* Ta3NbTi2C6 (C2, no. 5): MACE-MPA-0 (machine-learned potential) lowest optical phonon frequency at Γ (imaginary shown as negative) 116.0 1/cm
* TaNb3Co8 (R3m, no. 160): SevenNet-l3i5 (machine-learned potential) lowest optical phonon frequency at Γ (imaginary shown as negative) 43.99 1/cm
* WC-type hafnium monosulfide: DFT-LDA lowest optical phonon frequency at Γ (imaginary shown as negative) 322.1 1/cm
* InAlAsSb (Pmm2), +3.6% uniaxial strain along [001]: DFT (PBEsol) lowest optical phonon frequency at Γ (imaginary shown as negative) 54.09 1/cm
* MgB2H8, sheet: DFT (PBEsol) lowest optical phonon frequency at Γ (imaginary shown as negative) -375.5 1/cm
* sphalerite-type cadmium selenide, +2% biaxial strain parallel to (001), zero out-of-plane strain: DFT (PBEsol) lowest optical phonon frequency at Γ (imaginary shown as negative) 153.9 1/cm
* InGaAsSb (Pmm2, no. 25), +3% biaxial strain parallel to (001), zero out-of-plane strain: PET-MAD-S 1.6 (machine-learned potential) lowest optical phonon frequency at Γ (imaginary shown as negative) 60.47 1/cm
* CdI2-type rhodium ditelluride, under biaxial strain of +1.2% in the (0001) plane: DFT (PBE) lowest optical phonon frequency at Γ (imaginary shown as negative) 102.0 1/cm
* MgPbSe2 (R-3m): DFT (PBEsol) lowest optical phonon frequency at Γ (imaginary shown as negative) 66.83 1/cm
* CdIn2Se2Te2 (C2): PBEsol+D3(BJ) lowest optical phonon frequency at Γ (imaginary shown as negative) 46.68 1/cm
* PtMnSi (F-43m, no. 216): SevenNet-l3i5 (machine-learned potential) lowest optical phonon frequency at Γ (imaginary shown as negative) 135.0 1/cm
* Ni2SeS (P-6m2, no. 187): PET-OMat-S (machine-learned potential) lowest optical phonon frequency at Γ (imaginary shown as negative) 96.86 1/cm